1. decomposition of adsorbed acetylacetonate to CH3CCHC(CH3)O* and O* over Mo(110), acac: acetylacetonate: r2SCAN+rVV10//rev-vdW-DF2 (remark: the same calculation in rev-vdW-DF2 missed its lab check) activation barrier from the adsorbed reactant 0.32 eV
2. Cu native-oxide surrogate, Cu2O(100) with 5.6 bridging OH per square nanometer, dicarbonyl(cyclopentadienyl)cobalt adsorbed, supercell area of 1.43 nm²: transition-state theory on r2SCAN+rVV10 (remark: not checked against measurements) Arrhenius activation energy of molecular desorption (250 °C) 0.69 eV, log10 of the prefactor of molecular desorption in s⁻¹ (250 °C) 17.2, log10 of the rate constant of molecular desorption in s⁻¹ (150 °C) 8.9, log10 of the rate constant of molecular desorption in s⁻¹ (250 °C) 10.5, log10 of the rate constant of molecular desorption in s⁻¹ (350 °C) 11.6, log10 of the rate constant of molecular desorption in s⁻¹ (450 °C) 12.3
3. low-density a-InGaZnO4 (ρ = 4.75 g/cm³), In atom (bonded to 5 O at 2.07 to 2.17 Å), no defects, quench #5: HSE06 on r2SCAN geometries (remark: such values missed their lab check, which had only other elements; a learned potential made the glass) quadrupole coupling C_Q of ¹¹⁵In 121 MHz
4. Si, substitutional Cl (Cl_Si), charge +2, spin 1/2, about C2v symmetry, nucleus: Si with 4 Si at 2.35 to 2.37 Å, 3.54 Å from the atom with the most spin, mean of 2 alike: DD-PBE0 on HSE06 geometries (remark: the isotropic part lacks core polarization) isotropic ²⁹Si hyperfine coupling a -12.9 MHz, axial ²⁹Si hyperfine coupling b (A∥ = a + 2b) -0.97 MHz
5. ferroelectric orthorhombic ZrO2, substitutional Pt on the Zr site (Pt_Zr), μi = μi(pure element) for every species: HSE (remark: a hybrid suits this metal reservoir poorly; not checked against measurements) formation energy with Fermi level at valence band top (charge -4) 24.27 eV
6. unsupported 6-cation-layer (001) slab cleaved from ferroelectric o-HfO2 (Pca21), polar axis [001], 1 × (O → NH) per side per 26 Å², surfaces named by the polarization before relaxation: r2SCAN on r2SCAN+rVV10 geometries (remark: not checked against measurements) energy of the crystal that it was cut from relative to the bulk monoclinic (P21/c) phase 61.7 meV per cation
7. CH3NH2(ads) → CH3(ads) + NH2(ads) on RuAl(100) with Al termination: RPBE//rev-vdW-DF2 (remark: the program warned about an electronic state) activation barrier from the adsorbed reactant 1.81 eV
8. amorphous SiO2 network, one CO2 molecule, at the bottleneck of one simulation cell, within a ring of 9 Si and 9 O, centered 2.2 Å from the nearest atom of the unperturbed glass, shortest contact C···O 2.49 Å: r2SCAN+rVV10 (remark: a learned potential made the glass) length of the hop over the barrier 3.3 Å, largest net move of an atom of the glass in the hop over the barrier 0.3 Å, barrier of that single hop from its shallower side (at coarser settings) 0.09 eV, barrier of that single hop from its deeper side (at coarser settings) 0.63 eV
9. surface dissociation step CH2CHCC* + * → CHCHCC* + H* on Al/Rh-terminated RhAl(110): harmonic transition-state theory on r2SCAN+rVV10//rev-vdW-DF2 (remark: the same calculation in rev-vdW-DF2 missed its lab check on barriers) log10 of the forward rate constant in s⁻¹ (200 °C) 8.6, log10 of the forward rate constant in s⁻¹ (300 °C) 9.2, log10 of the forward rate constant in s⁻¹ (400 °C) 9.7, log10 of the backward rate constant in s⁻¹ (300 °C, per site at unit coverages) 7.5
10. monoclinic Ga2O3, N interstitial defect (N_i), charge +2, spin 1/2, about C1 symmetry, nucleus: Ga with 6 O at 1.91 to 2.17 Å, 3.28 Å from the atom with the most spin: HSE (remark: the isotropic part lacks core polarization) isotropic ⁶⁹Ga hyperfine coupling a 29.5 MHz, axial ⁶⁹Ga hyperfine coupling b (A∥ = a + 2b) 3.38 MHz
11. gas-phase reaction SiH3OCH(CH2N(CH3)2)(CH3) → Hdmap + SiH2, Hdmap: 1-dimethylamino-2-propanol: transition-state theory on PBE0-D3(BJ) with Lindemann falloff (remark: the same calculation in ωB97M-V missed its lab check on main-group rates; the saddle lies below the separated products) log10 of the rate constant in s⁻¹ (300 °C, in 100 Pa of N2) -10.5
12. gaseous Lu(OH)2, name: dihydroxolutetium: ωB97M-V//ωB97X-D3(BJ) change in the cation's energy on relaxing from the neutral's geometry -0.10 eV, change in the anion's energy on relaxing from the neutral's geometry -0.04 eV
13. the reaction CoCl2* + H* → CoCl* + HCl* on Al/Co-terminated CoAl(110): r2SCAN+rVV10//rev-vdW-DF2 (remark: the same calculation in rev-vdW-DF2 missed its lab check; the energy of spin polarization is rev-vdW-DF2's; the program warned about an electronic state; may be too high, as its change with spin is borrowed; the slab's lower magnetic state isn't used) activation barrier from the separately adsorbed reactants 2.53 eV
14. gas-phase reaction AlBr3(C2H4) → AlBr3 + C2H4: ωB97M-V//PBE0-D3(BJ) (remark: this method missed its lab check) bond dissociation enthalpy at 298 K 51.7 kJ/mol, Gibbs energy of reaction at 298 K and 1 bar 12 kJ/mol, Gibbs energy of reaction at 500 K and 1 bar -17 kJ/mol, Gibbs energy of reaction at 700 K and 1 bar -45 kJ/mol
15. bare (100) face of TiN, reaction CF3C2H4SH → C3H4F3S* + H* (by C-H scission, with the H going to the surface's N), supercell area of 1.16 nm²: r2SCAN+rVV10 (remark: this method missed its lab check on barriers) activation barrier (from the adsorbed state) 0.88 eV, transition-state energy (relative to the separated reactants) -0.11 eV
16. atomic C adsorbed on Cu(111): rev-vdW-DF2 (remark: this method missed its lab check) formation energy (against CH4(g) and H2(g)) 3.88 eV